Cu7InO4 in C2/m, no. 12 (ε_biax = -1% in the (001) plane) was studied in HSE06+D3(BJ), where its calculated band gap equals 1.11 eV.